crystal; case; method; remark; thermochemical onset at 0 K [eV]
dipolar dissociation (DD) channel e⁻ + SeF4 → F⁻ + [SeF3]⁺ + e⁻ (gas phase); -; B2GP-PLYP-D3(BJ)//ωB97X-D3(BJ); not checked against measurements; 9.24
gas-phase dissociative ionization e⁻ + Ru(cod)(CO)3 → Ru(cod)(CO)2 + CO⁺ + 2 e⁻; cod: 1,5-cyclooctadiene; PBE0-D3(BJ)//ωB97X-D3(BJ); not checked against measurements; 15.51
the gas-phase dissociative ionization e⁻ + PH2(NHtBu) → PH2⁺ + NHtBu + 2 e⁻; -; CCSD(T)//ωB97X-D3(BJ); not checked against measurements; 12.83
gas-phase dissociative ionization e⁻ + TaCl4(OtBu) → TaCl3(OtBu)⁺ + Cl + 2 e⁻; -; B2GP-PLYP-D3(BJ)//ωB97X-D3(BJ); not checked against measurements; 10.06
gas-phase dissociative ionization e⁻ + iPr-amd → (CH3)2CHNC(CH3)N + iPr⁺ + 2 e⁻; parent molecule: the neutral radical of the N,N'-diisopropylacetamidinato ligand; r2SCAN-D4//ωB97X-D3(BJ); not checked against measurements; 10.25
gas-phase dissociative ionization e⁻ + GaMe2(OCH2CF3) → GaMe(OCH2CF3)⁺ + CH3 + 2 e⁻; -; ωB97M-V//ωB97X-D3(BJ); not checked against measurements; 9.73
gas-phase dissociative ionization e⁻ + ZrCl2(OMe)2 → ZrCl2(OMe) + OCH3⁺ (rearranged) + 2 e⁻; -; B2GP-PLYP-D3(BJ)//ωB97X-D3(BJ); not checked against measurements; 12.20
electron-induced dipolar dissociation of gaseous ZnH(CF3) into ZnH⁺ and CF3⁻; -; ωB97M-V//ωB97X-D3(BJ); not checked against measurements; 9.20
the gas-phase dissociative electron attachment e⁻ + Al(MeCp)Me2 → Al(MeCp)Me⁻ (rearranged) + CH3; -; B2GP-PLYP-D3(BJ)//ωB97X-D3(BJ); not checked against measurements; 2.19
the gas-phase ion-pair formation e⁻ + SeEtCl → SeCl⁻ + C2H5⁺ + e⁻; -; B2GP-PLYP-D3(BJ)//ωB97X-D3(BJ); not checked against measurements; 8.26
gas-phase DEA reaction SiH3(NH2) + e⁻ → SiH2(NH2) + H⁻; -; ωB97M-V//ωB97X-D3(BJ); not checked against measurements; 3.10
gas-phase DEA reaction FeH2 + e⁻ → FeH⁻ + H; -; B2GP-PLYP-D3(BJ)//ωB97X-D3(BJ); not checked against measurements; 2.22
gas-phase DI channel e⁻ + H2CN → 2e⁻ + CH2⁺ + N; parent molecule: methaniminyl radical; B2GP-PLYP-D3(BJ)//ωB97X-D3(BJ); not checked against measurements; 16.55
the gas-phase dissociative ionization e⁻ + BMe(NMe2)2 → B(NMe2)2⁺ + CH3 + 2 e⁻; -; B2GP-PLYP-D3(BJ)//ωB97X-D3(BJ); not checked against measurements; 9.02
the gas-phase dissociative ionization e⁻ + ZrCl3Br → ZrCl2Br⁺ + Cl + 2 e⁻; -; CCSD(T)//ωB97X-D3(BJ); not checked against measurements; 12.70
gas-phase dissociative ionization e⁻ + GaMe(OiPr) → Ga(OiPr)⁺ + CH3 + 2 e⁻; -; r2SCAN-D4//ωB97X-D3(BJ); not checked against measurements; 9.52
the gas-phase dissociative ionization e⁻ + GeF3(NH2) → GeF2(NH2)⁺ + F + 2 e⁻; -; PBE0-D3(BJ)//ωB97X-D3(BJ); not checked against measurements; 13.70
gas-phase dissociative ionization e⁻ + TeHEt → TeEt + H⁺ + 2 e⁻; -; r2SCAN-D4//ωB97X-D3(BJ); not checked against measurements; 16.27
the gas-phase dissociative electron attachment e⁻ + SbMe3 → SbMe2⁻ + CH3; -; r2SCAN-D4//ωB97X-D3(BJ); not checked against measurements; 1.52
the gas-phase dissociative ionization e⁻ + RhI → Rh⁺ + I + 2 e⁻; -; CCSD(T)//ωB97X-D3(BJ); "not checked against measurements; includes a large, rough spin-orbit shift; an atom's spin-orbit lowering may be too small"; 10.01
gas-phase dissociative ionization e⁻ + MeCN → CN⁺ + CH3 + 2 e⁻; parent molecule: acetonitrile; r2SCAN-D4//ωB97X-D3(BJ); -; 18.99
gas-phase DI channel e⁻ + SnFCl3 → 2e⁻ + SnCl3⁺ + F; -; ωB97M-V//ωB97X-D3(BJ); not checked against measurements; 13.27
the gas-phase ion-pair formation e⁻ + WCl3(OH) → WCl3⁺ + OH⁻ + e⁻; -; r2SCAN-D4//ωB97X-D3(BJ); "not checked against measurements; a ground state's spin is unsure"; 10.68
dissociative electron capture by gaseous HfF4(NH3) to form the HfF4⁻ anion and neutral NH3; -; B2GP-PLYP-D3(BJ)//ωB97X-D3(BJ); not checked against measurements; 0.65
gas-phase dissociative ionization e⁻ + Co(acac) → Co + acac⁺ (rearranged) + 2 e⁻; acac: acetylacetonato; ωB97M-V//ωB97X-D3(BJ); not checked against measurements; 12.18
dipolar dissociation (DD) channel e⁻ + MnI(CO)4 → I⁻ + [Mn(CO)4]⁺ + e⁻ (gas phase); -; r2SCAN-D4//ωB97X-D3(BJ); "not checked against measurements; a ground state's spin is unsure"; 7.69
gas-phase DI channel e⁻ + CrCl2 → 2e⁻ + CrCl⁺ + Cl; -; ωB97M-V//ωB97X-D3(BJ); not checked against measurements; 12.01
the gas-phase dissociative ionization e⁻ + TiCp2 → TiCp + Cp⁺ + 2 e⁻; -; r2SCAN-D4//ωB97X-D3(BJ); "not checked against measurements; a ground state's spin is unsure"; 12.88
the gas-phase dissociative ionization e⁻ + Si(NMe2)2 → Si(NMe2) + NMe2⁺ + 2 e⁻; -; PBE0-D3(BJ)//ωB97X-D3(BJ); "not checked against measurements; a ground state's spin is unsure; the ion is taken intact, though it has a lower isomer"; 12.06
the gas-phase dissociative ionization e⁻ + OEt → C2H5⁺ + O + 2 e⁻; parent molecule: ethoxyl radical; B2GP-PLYP-D3(BJ)//ωB97X-D3(BJ); "not checked against measurements; a structure keeps a stray imaginary mode"; 11.92
dissociative electron capture by gaseous Ir(CO)(N2) to form the Ir(N2)⁻ anion and neutral CO; -; r2SCAN-D4//ωB97X-D3(BJ); "not checked against measurements; a ground state's spin is unsure"; 1.77
gas-phase dissociative ionization e⁻ + AlMe2(CH2SiMe3) → AlMe(CH2SiMe3) + CH3⁺ + 2 e⁻; -; r2SCAN-D4//ωB97X-D3(BJ); not checked against measurements; 13.42